Simulation summary

According to r²SCAN+rVV10, Re₂PCl₁₃ (P2₁/m, #11) has an E(lowest collinear) − E(spin spiral) of 0.0 meV per magnetic atom, a spin-spiral turn angle between the closest neighbors that turn, measured from collinear alignment of 0.00 degrees and a spin-spiral rotation angle per unit length of 0 ° per nm.
According to r²SCAN+rVV10, hafnium oxynitrate (Immm, #71) has a density of 3.95 g/cm3, an energy above the lowest-energy combination of other phases of 143 meV per atom and a cohesive energy of 4.81 eV atom⁻¹.
According to r2SCAN, Ca3LaNi2Co2N4 (Cmm2) has a maximum on-site magnetic moment of 1.41 μB, a net magnetization of 0.07 T, an absolute spin polarisation at the Fermi level of 76 % and an E(lowest non-FM order) − E(FM) of -217 meV per magnetic atom.
According to r²SCAN+U+rVV10, FeSnSe₂O₆ (P1̄, #2) has an E_form of -1.28 eV atom⁻¹.
According to r2SCAN, TaNb₄Fe₄P₄ (I4/m, #87) has a density of 8.44 g/cm3, an energy above the lowest-energy combination of other phases of 1 meV per atom, a cohesive energy of 5.82 eV atom⁻¹ and a DOS at the Fermi level of 0.50 per eV per atom.
At the r²SCAN+rVV10 level, SnSe₃ (C2, #5) shows a calculated bandgap energy of 0.38 eV.
At the r2SCAN level, Ta₂MoC₂ (I4/mmm, #139) shows a calculated bandgap energy of 0.00 eV.
At the r²SCAN+U level, Mg₁₁Ni₂Mn₇Ge₁₀O₄₀ (R3̄m, #166) shows an energy above the lowest-energy combination of other phases of 10 meV per atom.
According to r2SCAN, V₄CP₂ (Pbam, #55) has a B0 of 199 GPa.
According to r2SCAN, Sr₄ScO₅ (R3̄m, #166) has a mean atomic volume of 16.6 A^3/atom.
At the r²SCAN+rVV10 level, BiTaSe₄ (P1̄, #2) shows an E_form of -0.64 eV atom⁻¹.
According to r²SCAN+rVV10, BiCu(CO₃)₂ (Pbcn, #60) has a net magnetization of 0.00 μB/atom.